BeTe (F-43m), in tension along [111], other stresses relaxed
functional: HSE06 on r2SCAN geometries
remark: the same calculation in r2SCAN missed its lab check
estimated ideal tensile strength σ_ideal at the r2SCAN peak-stress strain: 10.3 GPa

interstitial O near the interface of SiO2 on the polar faces of 4H-SiC, 0.3 Å into the 4H-SiC from interface 1, the Si face, (0001), of 4H-SiC against SiO2, bonded to 1 C + 1 Si at charge 0, bonded to 2 Si at charge -2
functional: HSE06
remark: one site in one model
net spin magnetic moment in charge state 0: 0.00 Bohr magnetons
nearest-neighbor distance of the O atom, to C, charge state 0: 1.438 Å
IAO atomic charge of O for the defect in charge state 0: -0.65 e

one Cd atom on free-standing monolayer h-BN with a 21.8° tilt boundary of pentagons and heptagons, with N-N bonds, where it lands from above
functional: r2SCAN+rVV10
Bader effective charge of Cd, positive for electron loss: 0.04 e
Hirshfeld moment on Cd: 0.00 Bohr magnetons
total spin moment of the cell: 0.0 Bohr magnetons
nearest-neighbor Cd–B distance: 3.44 Å
nearest-neighbor Cd–N distance: 3.46 Å

bare θ-TaN(0001), ending in Ta, surface Ta atom (bonded to H and 3 N; level with the adsorbate-free surface's top heavy atom; one of 2 alike) beside reacted EtSH (split into C2H5 (on Ta), S (on Ta) and H (on Ta)), coverage 1.12 per nm²
functional: RPBE ΔSCF on r2SCAN+rVV10 geometries
remark: its lab check passed, but had no case like this; the surface is metastable, as it has a lower form; other products may be lower
Ta 4f7/2 BE shift from the substrate signal: -0.70 eV

Ir(111), with a quarter layer of O in fcc hollows (2×2), Si atom (in C2H7NSi; bonded to H and N, and to O and Ir of the surface) of reacted SiH3(NMe2) (split into C2H7NSi (on Ir and O), H (on Ir) and OH (with O from the slab, with no bond to the surface)), coverage 0.98 per nm²
functional: PBEsol ΔSCF on r2SCAN+rVV10 geometries
remark: not checked against measurements; other products may be lower
core-level Si 2p3/2 binding-energy shift (relative to Si bonded to 3 H and N in gaseous SiH3(NMe2), after adding the adsorbate-free surface's work function): -0.69 eV

amorphous In-Ga oxide (In:Ga = 3:1), Ga atom (neighbours O at 1.90, 1.98, 1.99, 2.03, 2.05 and 2.11 Å; nearest metal In at 3.04 Å; 2.22 Å from the defect) at interstitial H (charge +1; as a hydroxyl; nearest metals Ga at 2.2 Å, In at 2.6 Å, In at 3.0 Å, Ga at 3.1 Å and In at 3.2 Å)
functional: LAK on r2SCAN geometries
remark: such values missed their lab check; a learned potential made the glass
⁷¹Ga quadrupolar coupling constant C_Q: -16.0 MHz
quadrupolar asymmetry: 0.79

V_O defect in the interface region of a-ZrO2 on a-Al2O3, at a depth of 3.2 Å in amorphous ZrO2 from interface 1, 3-fold coordinated by Zr
functional: TASK
remark: one site in one model; a metastable level in HSE06; the glass itself may hold the carrier; the same calculation in HSE06 missed its lab check
E_t − E_v (+1/0), a-ZrO2: 4.01 eV

α-GaN, nearest-neighbor As_N–Li_Ga pair, charge +1, spin 1/2, about C1 symmetry, nucleus: Ga with 3 N at 1.91 to 1.94 Å and 1 As at 2.46 Å, 2.46 Å from the atom with the most spin
functional: HSE06
remark: a lower, rearranged state exists
e²qQ/h for ⁶⁹Ga: 31.1 MHz
η_EFG: 0.39
site spin magnetisation (Voronoi-cell integration): 0.052 electrons
atomic s spin population ρ_s (PAW sphere): 0.003 electrons
net p-electron spin within the atom's projector augmented-wave sphere: 0.022 electrons
integrated d spin density inside the atomic PAW sphere: 0.008 electrons

a single Ag adatom on Mo(110) under 3% of biaxial compression
functional: PBEsol
remark: not checked against measurements
lowest hopping diffusion barrier: 0.179 eV

aqueous cleavage of the Si-O bond of Si(CH3)(OH)2-OH (a cluster model of a low-k organosilicate) by OH⁻, explicit solvation by 3 further H2O, 1 mol dm⁻³ etchant, by an associative mechanism
functional: DLPNO-CCSD(T)/CBS//B3LYP-D4 plus ωB97M-V/SMD solvation
remark: this method missed its lab check; the change with temperature is unreliable
per-bond log10 TST rate (rate in s⁻¹) for 1 M etchant at T = 80 °C: 3.5

amorphous phase of In-Ga-Zn-O with 1:4:1 cation stoichiometry, O atom (bonded to 2 Ga and 1 Zn; 3.21 Å from the defect) at interstitial H (charge +1; as a hydroxyl; nearest metals Ga at 2.3 Å, In at 2.8 Å, Ga at 3.0 Å, Zn at 3.1 Å and Ga at 3.2 Å)
functional: r2SCAN
remark: such values missed their lab check; a learned potential made the glass; includes a lasting rearrangement of the glass
¹⁷O NMR quadrupolar coupling parameter C_Q: 5.96 MHz
quadrupolar asymmetry: 0.56

bare TiO2 anatase (101) surface, Si atom (bonded to 3 Cl and Si; one of 2 alike) of intact adsorbed Si2Cl6, θ = 0.86 nm⁻²
functional: PBEsol ΔSCF on r2SCAN+rVV10 geometries
remark: not checked against measurements; at best metastable, as a reacted form is lower
Si 2p3/2 BE shift (reference: Si attached to Si and 3 Cl in Si2Cl6 vapor): -0.48 eV

Sc_Mg + V_Mg co-doped rocksalt MgO (4 and 2 per 16 f.u.), most stable configuration found, fully relaxed, C2/m symmetry, pseudocubic a ≤ b ≤ c
functional: PBEsol on r2SCAN+rVV10 geometries
remark: not checked against measurements
mean O Born charge Z* parallel to a: -2.15 e
average Z*_bb(O): -2.15 e
mean oxygen Born dynamical charge along c: -2.17 e

H penetration into Ru(10-11), adsorbed hydrogen at 15.1 atoms per nm² (10 per cell), only the most loosely bound atom below the surface, moving from its most favorable site at most 2.15 Å deep to the most favorable one between 2.15 and 4.3 Å deep
functional: BEEF-vdW on rescaled rev-vdW-DF2 geometries
remark: not checked against measurements; not the effective barrier, as the route passes a lower minimum that would trap the atom
saddle-point energy relative to the initial site, ZPE not included: 0.49 eV

reaction CO* → C* + O* on Si-terminated NbSi2(10-12) precovered with 11.7 O per nm², lateral cell area: 1.53 nm²
functional: RPBE//rev-vdW-DF2
remark: the surface itself rearranges; the layer has a lower arrangement that the search missed; may include a further rebuilding of the surface
reverse reaction barrier with respect to separately adsorbed products: 1.28 eV

amorphous SiO2 surface with an OH density of 4.1 nm⁻², reaction O-H* + O-AlBr2* → (O)2AlBr* + HBr (later ligand exchange; following O-H* + AlBr3 → O-AlBr2* + HBr; the grafted Al is bonded to one O and one OH of the surface), lateral cell area of 1.45 nm²
functional: rev-vdW-DF2//r2SCAN+rVV10
remark: r2SCAN+rVV10 missed its lab check on barriers; one patch of a glass that a learned potential made
activation barrier: 1.26 eV

one Sr atom on free-standing monolayer 1H-MoSe2 with a vacancy of one Mo and all its six Se neighbours
functional: RPBE on r2SCAN+rVV10 geometries
remark: the same calculation in r2SCAN+rVV10 missed its lab check; the empty opening is metastable
binding energy at the most stable site, relative to the free atom (positive = bound): 4.67 eV
E_TS (through-sheet penetration, free atom = 0): -4.16 eV
energy relative to an adatom on the pristine sheet at its deepest site: -4.26 eV
saddle-point energy for permeation through the sheet, relative to an adatom on the pristine sheet: -3.75 eV

amorphous ternary oxide containing indium and gallium in a mole ratio of 1 to 1, In atom (with a share of the trapped electrons; neighbours O at 2.14, 2.22, 2.23, 2.25 and 2.42 Å; nearest metal Ga at 2.64 Å; 2.36 Å from the defect) at an O vacancy holding one H (charge -1; as H on metal; the missing O was bonded to 3 In and 1 Ga; nearest metals Ga at 1.5 Å, In at 2.4 Å, In at 2.4 Å, In at 2.5 Å and Ga at 3.6 Å)
functional: r2SCAN
remark: such values missed their lab check, which had only other elements; a learned potential made the glass; it may ionize in a larger cell; metals trap two of the electrons, and in HSE06 such forms are almost never as stable as charge +1; the sign means little, as η is near 1
indium-115 quadrupolar coupling C_Q: -357 MHz
quadrupolar asymmetry: 0.95

monoclinic ZrO2 (P21/c), interstitial Zr, net spin 0 μB at charge +4 and 1 μB at charge +3
functional: r2SCAN
remark: the host also self-traps holes; such values missed their lab check
emission bandwidth at 0 K for hole capture by a center of charge +3: 0.50 eV

bare W(110), band of the N-H stretch of NH bonded to C and two W (one mode per cell) at the reacting site after the step aniline → NHPh* + H* (aniline dissociates at a bond to H), 1.1 nm² cell
functional: r2SCAN+rVV10
remark: such values missed their lab check in r2SCAN+rVV10; the product may have lower forms
ν̃_harm: 3428 1/cm
fundamental frequency in the Morse oscillator model: 3255 1/cm
harmonic wavenumber with deuterium substituted for hydrogen: 2507 1/cm

bare GaP(110), etch step *PH2 + *PH → *P + PH3(g) (PH3 forming from PH2 and a neighbouring PH; once the site has reacted with 3 HBr), 1.25 nm² cell
functional: HSE06-D3(BJ)//r2SCAN+rVV10
remark: its k-points omit Γ, so the gap may be too wide; the product's form varies between like surfaces
calculated band gap E_g of the thin slab after reaction (surface states included, any gas-phase product removed): 2.07 eV
E_HOMO of the reacted slab (E_vac = 0, any gas product removed): -6.74 eV
slab LUMO energy vs. vacuum after reaction, with any gas-phase product removed: -4.67 eV

SiC (F-43m, #216), V_C defect at the 90° Shockley partial with C core, Burgers vector 1/6⟨112⟩, line along ⟨110⟩, glide plane (111), core structure: glide set, with the double-period reconstruction, one defect per 12.3 Å of line
functional: HSE06 on r2SCAN geometries
remark: the same calculation in r2SCAN missed its lab check in Si
dislocation binding energy for a Fermi level 0.55 eV above the valence band maximum, positive if attractive: 1.30 eV
dislocation binding energy for a Fermi level 2.23 eV above the valence band maximum, positive if attractive: 3.57 eV

wurtzite AlN, nearest-neighbor B_Al–N_i pair, charge +1, spin 1, about Cs symmetry, nucleus: B with 4 N at 1.61 to 1.63 Å, part of the defect, 1.62 Å from the atom with the most spin
functional: r2SCAN on HSE06 geometries
remark: the ground state is unsure; in a test radical the isotropic part was over 25% off the all-electron value
isotropic hyperfine parameter a for ¹¹B: 13.9 MHz
dipolar hyperfine coupling T of ¹¹B (A∥ = a_iso + 2T): 4.94 MHz

BAs (F-43m) with S on 6.25% of the As sites (2.3×10²¹ cm⁻³), periodic array of neutral dopants, at the undoped r2SCAN lattice, no spin-orbit coupling
functional: HSE06 on r2SCAN geometries
remark: this method missed its lab check
calculated shift in bandgap energy from the undoped to the doped crystal (host-like band edges): -0.028 eV

Ge(100)(2×1)-I, one I atop each dimer atom, etch step (*Ge)2(*GeI)GeI + HF(g) → (*Ge)2(*GeI)GeF + HI(g) (HF replacing I), A = 1.28 nm² per surface cell
functional: r2SCAN+rVV10
remark: not checked against measurements
adsorption energy of the reactant in the initial state, negative when bound: -0.23 eV
ΔE_rxn (separated reactants → separated products): 0.47 eV
reaction energy to the adsorbed products, referenced to the separated reactants, excluding desorption: 0.13 eV
desorption energy (E_des) of the gas-phase product: 0.34 eV

gas-phase reaction e + Cr(C6H6)(CO)3 → C6H6⁺ + Cr(CO)3 + 2e
functional: r2SCAN-D4//ωB97X-D3(BJ)
remark: not checked against measurements; the double hybrid and the other functionals disagree; a ground state's spin is unsure
0 K thermochemical threshold energy: 12.15 eV

bare TiN(100), F atom (bonded to Ti of the surface; one of 2 alike) of the adsorbed product of the step WF5* → WF4* + F* (earlier: WF6 dissociates at its bond to F), coverage 0.86 per nm²
functional: r2SCAN ΔSCF on r2SCAN+rVV10 geometries
remark: its lab check passed, but had no case like this; the product may have lower forms
F 1s binding energy (referenced to the Fermi level, calibrated to one measured line): 683.96 eV

hydrogenated a-SiC containing 42 atom % H (Si40C44H60 supercell), reaction Si-H + CH3OH → Si-OCH3 + H2 of one molecule with one Si-H bond, at one 1.5 Å bond picked for a low transition state and for a low product, with the attacked Si bonded to 1 H and 3 C, and the leaving H to 1 Si, in the product
functional: r2SCAN+rVV10
remark: the glass is a bond-switching model
Bader charge on the attacked Si atom: 2.88 e
partial charge (Bader) on the molecule's O: -1.38 e

a-InGaZnO4 (6.9 OH/nm²), band of the Ga-O stretch of O bonded to Ga and Si (mixed with the antisymmetric Si-Cl stretch of Cl bonded to Si; one mode per cell) at the reacting site before the step O-Si(SiCl3)Cl2* + H2O → O-Si(SiCl3)Cl(OH)* + HCl (earlier: Si2Cl6 binds at O-H and loses Cl as HCl; SiCl3 = trichlorosilyl), A_cell = 1.2 nm²
functional: r2SCAN+rVV10
remark: not checked against measurements; one small patch, and a learned potential made the glass
IR intensity per cell with the field normal to the surface: 85 km/mol

gaseous Pt(CH3)Cp(OH)2
functional: ωB97X-D3(BJ)
magnitude of the dipole moment: 4.71 D

β-Ga2O3 (C2/m, #12), nearest-neighbor Be_Ga–Li_Ga pair, charge -2, spin 1/2, on the Ga site with 4 O at a mean 1.84 Å and the Ga site with 6 O at a mean 2.00 Å, about C1 symmetry, nucleus: Ga with 4 O at 1.81 to 1.86 Å, 3.37 Å from the atom with the most spin
functional: DD-PBE0 on HSE06 geometries
e²qQ/h for ⁶⁹Ga: -20.1 MHz
site spin magnetisation (Voronoi-cell integration): -0.001 electrons

unsupported 6-cation-layer slab model of the rutile (P42/mnm) GeO2 (110) surface, 2×1 cell, bare, 2 Y on Ge sites and 1 O vacancy per 36 Å² cell, dopants in the outermost cation layer
functional: one-shot HSE06 on r2SCAN+rVV10 orbitals and geometries
remark: the same calculation in r2SCAN+rVV10 missed its lab check
E_seg (vs. film center, negative = favorable): -1.215 eV per Y